Computed values

| formula | symmetry | case | theory | remark | result |
|---|---|---|---|---|---|
| YNiAu | P21/c | Ag substituting for Au, 1 in 8 | SOGGA | - | electronic density of states near the Fermi level (within about 0.4 eV) 0.674 states/eV per atom |
| GaB2P2Sb | P3m1 | (11-20) surface, 9.0 Å film | r2SCAN+D4 | - | CBM depth below vacuum 4.52 eV |
| Ir₃Rh₅(110) surface | P4/mmm | 5.7 Å thin film | HISS | - | electronic density of states near the Fermi level (within about 0.2 eV) 0.914 states/eV per atom |
| BiIn₂SbTe₆ | Pm | nanosheet, 2-layer-thick film | r2SCAN+D3(BJ) | doubtful | CBM depth below vacuum 4.61 eV |
| NiRh₃Al₈ | Pm3̄m | - | DFT (r2SCAN) | - | formation enthalpy -0.66 eV per atom |
| B2 PdAl | Pm-3m | Co substituting for Al, 1 in 16 | PET-OMat-S (machine-learned potential) | - | substitutional energy 1.71 eV |
| TiTaCo₂ | P4/mmm | - | hybrid DFT (HSE06) | - | theoretical bandgap 0.00 eV |
| TiGeO4 | P21212 | neutral O vacancy (next to 1 Ge and 2 Ti), 24-atom cell, from the pure elements | hybrid DFT (HSE06) | - | defect formation enthalpy ΔH_f 5.26 eV |
| CaMgYZn | - | (110) film, about 10 Å thick, with Li for the outermost Ca | hybrid DFT (HSE06) | doubtful: this k-mesh is coarse for a metal | work function Φ 3.28 eV |
| TeO₃ | R3̄c | Ru_Te defect, 1 of 8 replaced | TASK | - | cell spin magnetic moment 2.001 μB; maximum local spin moment 1.381 μB |
| MoPt₅ | P6̄2m | - | hybrid DFT (HSE06) | - | electronic density of states near the Fermi level (within about 0.2 eV) 0.879 states/eV per atom |
| Rh3CoGa4 | P4/mmm | - | DFT (PBEsol) | - | lattice constant a 2.970 angstrom; lattice parameter c 11.75 angstrom |
| Hf₃NbC₂Si₂(112̄0) surface | P3m1 | 8.0 Å thin film | hybrid DFT (HSE06) | - | electronic density of states near the Fermi level (within about 0.2 eV) 0.271 states/eV per atom |
| L12 VCo₃ | - | Au_V defect, 1 of 8 replaced | HSE03 | - | electronic density of states near the Fermi level (within about 0.4 eV) 0.483 states/eV per atom |
| HfRhSi | - | film with its surfaces parallel to the (100) planes, thickness ≈ 13 Å, Nb substituted for the outermost Hf | DFT (PBEsol) | - | total magnetic moment per atom 0.06 Bohr magnetons per atom |
| AgCu₂(0001) surface | P3₁12 | 13.0 Å thin film | DFT (PBEsol) | doubtful | work function Φ 4.78 eV |
| Cr₅Fe₃(010) surface | Cmmm | 3.9 Å thin film | DFT (r2SCAN) | doubtful: the cells may be in different spin or electronic states, so their differences needn't come from the stated change | electronic density of states near the Fermi level (within about 0.2 eV) 0.892 states/eV per atom; near-E_F spin polarization -30.96 %; maximum local spin moment 2.897 μB |
| Ca2CdSb2 | Pnma | (110) surface, 7.7 Å film | hybrid DFT (HSE06) | - | ionization energy 4.20 eV |
| Sn4PbGe3Se2Te6 | Pm | - | hybrid DFT (HSE06) | doubtful: it includes the strain energy of another functional's geometry | alloy formation enthalpy from the R3m parent compounds Sn₂Ge₂SeTe₃ and Sn₂Pb₂SeTe₃ -0.797 meV per atom |
| ScSb3Se6 | P1 | neutral Sc-on-Sb antisite (site 3 of 3), 30-atom cell | rVV10 | - | theoretical max. energy gap near E_F 0.537 eV; theoretical ε(lowest unoccupied) − ε(highest occupied) 0.537 eV |
| KH₂MnPO₅(100) surface | Pmn2₁ | 5.7 Å thin film | hybrid DFT (HSE06) | not the ground state | maximum local spin moment 4.560 μB |
| Ti₂WRu | P4/mmm | - | DFT (r2SCAN) | - | formation enthalpy -0.39 eV per atom |
| Bi₂Ti₂O₇ | C2/m | - | DFT (PBEsol) | - | harmonic mean of the directional hole effective masses 2.067 mₑ; polycrystalline shear modulus in the Voigt-Reuss-Hill approximation 22.89 GPa; Young's modulus E in the Hill approximation 60.46 GPa; Voigt-Reuss-Hill Poisson ratio ν_VRH 0.321; polycrystalline longitudinal sound velocity 3.680 km/s |
| MgCuSi | P31m | Cu_Si[0] defect (next to 6 Cu and 3 Mg), cell size N_atoms = 27 | r2SCAN+D3(BJ) | - | electronic density of states near the Fermi level (within about 0.4 eV) 0.343 states/eV per atom |
| In₃GaSe₄ | Cm | nanosheet, 1L | rVV10 | - | cleavage energy E_cl 0.32 J/m^2 |
| ScTiNi | Pnma | (001) surface, 11.0 Å film | HISS | doubtful: it includes the strain energy of another functional's geometry | surface energy 2.04 J/m^2 |
| Pd₂Te₃(101̄1) surface | R3̄c | 8.6 Å thin film | DFT (PBEsol) | - | work function Φ 4.89 eV |
| Rh₂Ni₃ | - | film with its surfaces parallel to the (001) planes, approximately 13 Å thick, {110} in cubic notation | hybrid DFT (HSE06) | doubtful | work function Φ 4.40 eV |
| SrCa5Mg4 | P4/mmm | (110) surface, 11.1 Å film | hybrid DFT (HSE06) | - | theoretical bandgap 0.00 eV |
| Zr₃Au₂In(110) surface | P4/mmm | 8.7 Å thin film | r2SCAN+SOC | - | work function Φ 3.87 eV |
| MgPb₂SSe₂ | Imm2 | In_Pb defect (site 2 of 2), 10% In doping | hybrid DFT (HSE06) | - | theoretical max. energy gap near E_F 0.575 eV; theoretical ε(lowest unoccupied) − ε(highest occupied) 0.000 eV |
| Ti₁₂RuSi₂₃ | P2 | - | DFT (PBEsol) | - | electronic density of states near the Fermi level (within about 0.4 eV) 0.424 states/eV per atom |